Calculated properties

[DFT (r2SCAN)] Co5 Fe1 (Cmmm, orthorhombic), constrained to the Cu5Fe lattice: avg. NN distance r_NN = 2.502 angstrom, average nearest-neighbor distance at the 12-coordinate Co site = 2.543 angstrom
[r2SCAN+D3(BJ)] As2 F2 O6 Ti1 (P-3m1, trigonal), constrained to the TiP2O6F2 lattice: avg. NN distance r_NN = 1.669 angstrom, average nearest-neighbor distance at the 4-coordinate As site = 1.651 angstrom
[hybrid DFT (HSE06)] phenacite-type germanium nitride, +2.4% [1-100]/[11-20] shear strain: avg. NN distance r_NN = 1.829 angstrom, d_min(Ge–first shell) = 1.826 angstrom, maximum distance from Ge to its first-shell neighbors = 1.845 angstrom
[hybrid DFT (HSE06)] SrCu2GeS4 (P3221), +4.5% uniaxial strain along [11-20], other dimensions held: avg. NN distance r_NN = 2.374 angstrom, d_min(Sr–first shell) = 3.125 angstrom, maximum distance from Sr to its first-shell neighbors = 3.970 angstrom
[hybrid DFT (HSE06)] wolframite-type MgWO4 (P2/c), +1% biaxial strain in the (001) plane, other dimensions held: avg. NN distance r_NN = 1.877 angstrom, d_min(W–first shell) = 1.792 angstrom, maximum distance from W to its first-shell neighbors = 2.137 angstrom
[DFT (r2SCAN)] hafnium indium carbide MAX phase, -3% uniaxial deformation along [1-100], cell otherwise fixed: avg. NN distance r_NN = 2.445 angstrom, d_min(C–first shell) = 2.224 angstrom, maximum distance from C to its first-shell neighbors = 2.254 angstrom
[DFT (r2SCAN)] Ga4 In3 Pt2 (C2/m, monoclinic), constrained to the Mg3Pt2Ga4 lattice: avg. NN distance r_NN = 2.617 angstrom, average nearest-neighbor distance at the 14-coordinate In site = 2.967 angstrom
[DFT (PBEsol)] B2 Cr1 Ga1 O6 (R-3, rhombohedral), 120° spin spiral: avg. NN distance r_NN = 1.504 angstrom
[DFT (PBEsol)] Ca1 Ge2 Mn1 Ru1 (I-4m2, tetragonal), up-up-down spin configuration: avg. NN distance r_NN = 2.571 angstrom
[DFT (r2SCAN)] Ga3 Mo2 Si1 (Fdd2, orthorhombic), constrained to the V2Ga3Si lattice: avg. NN distance r_NN = 2.554 angstrom, average nearest-neighbor distance at the 10-coordinate Mo site = 2.599 angstrom
[DFT (PBEsol)] isoferroplatinum (FePt3), +1.6% (001) biaxial strain, out-of-plane dimension fixed (remark: not the ground state): avg. NN distance r_NN = 2.749 angstrom, d_min(Fe–first shell) = 2.749 angstrom, maximum distance from Fe to its first-shell neighbors = 2.770 angstrom
[DFT (r2SCAN)] Al4 Mo3 (I4/mmm, tetragonal), constrained to the Fe3Al4 lattice: avg. NN distance r_NN = 2.564 angstrom, mean radius of the first coordination shell around the molybdenum site = 2.588 angstrom